Computed values

| Crystal | System | Theory | Remark | Result |
|---|---|---|---|---|
| clean Mo(110) vs. amorphous SiO2 with 4.1 OH/nm² | initial uptake of MoOF4 after the inhibitor acetylacetone (enol) (100 Pa; a layer with a one-molecule gap in each cell wherever it stays), partial pressure of the precursor: 10 Pa | transition-state theory on optB88-vdW//r2SCAN+rVV10 (no better than guessing on published processes) | r2SCAN+rVV10 missed its lab check on sticking probabilities; first steps on ideal surfaces, not a film's selectivity; one patch of a glass that a learned potential made; the slab has a lower form; this approach missed its lab check on selectivity; uptake on Mo(110) may be too high | log10 of the uptake rate on Mo(110) over that on SiO2 (250 °C) 0.1; log10 of the uptake rate on Mo(110) over that on SiO2 (400 °C) 0.8 |
| Cl substituting for Si at the (011) twin boundary in C54 TiSi2 | substituting for Si 2.0 Å from the boundary plane, one solute atom per 1.13 nm², with a the shortest axis and c the longest | DFT (r2SCAN) | not checked against measurements | segregation energy from a substitutional site in bulk TiSi2 (negative if bound) -0.11 eV |
| O-site F dopant in a-In2O3 | charge -1, as a fluoride ion, with two electrons trapped near it, with F bonded to In at 2.22 Å, In at 2.35 Å, In at 2.39 Å, In at 2.58 Å | DFT (r2SCAN) | a learned potential made the glass; the ion has left its site, so it's more like an interstitial near a neutral vacancy; in a larger cell the conduction band may take its electrons | highest harmonic wavenumber of the defect's atoms, with the host held 312 cm-1; Bader charge of that F -0.81 e |
| bare W(110) versus amorphous SiO2 with 4.1 OH per nm² | initial uptake of tricarbonyl(trimethylenemethane)ruthenium after the inhibitor acetylacetone (enol) (100 Pa; a full layer wherever it stays), precursor at 10 Pa | transition-state theory on rev-vdW-DF2//r2SCAN+rVV10 (no better than guessing on published processes) | this method missed its lab check on sticking probabilities; first steps on ideal surfaces, not a film's selectivity; one patch of a glass that a learned potential made; the reference surface relaxed to a lower form; the slab has a lower form; this approach missed its lab check on selectivity; uptake on W(110) is rough | log10 of the uptake rate on W(110) over that on SiO2 (150 °C) -26.0 |
| amorphous 5:1:6 indium-gallium-zinc oxide | O atom (bonded to 1 In and 3 Zn at 1.99 to 2.11 Å), quenched sample no. 4, free of defects | r2SCAN with semicore states | such values missed their lab check; a learned potential made the glass | quadrupole coupling C_Q of ¹⁷O -2.45 MHz |
| adsorbed Al(CH3)3 on Ru(10-11) | - | r2SCAN+rVV10//rev-vdW-DF2 | the same calculation in rev-vdW-DF2 missed its lab check on binding energies; some starts fell apart, so it may be short-lived | harmonic free energy of adsorption at 10 Pa (200 °C) -1.29 eV; harmonic free energy of adsorption at 10 Pa (300 °C) -1.01 eV; harmonic free energy of adsorption at 10 Pa (400 °C) -0.73 eV |
| gas-phase reaction Ti(iPr)Cl3 → TiHCl3 + propene | - | CCSD(T)//PBE0-D3(BJ) | not checked against measurements; the saddle lies below the separated products | activation enthalpy at 298 K (one step) 135.4 kJ/mol |
| tBuCOOH adsorbed on α-cristobalite SiO2(101) with 2.4 OSiMe3 and 2.4 OH per nm² | intact molecule, surface coverage 0.61 nm^-2 | r2SCAN+rVV10 | one of several forms of this termination; at best metastable, as a reacted form is lower in r2SCAN+rVV10 | shortest hydrogen bond (O-H···O, from the adsorbate's H to the acceptor) 1.82 Å; largest change in C-O bond length on adsorption -0.020 Å; largest change in O-H bond length on adsorption 0.017 Å |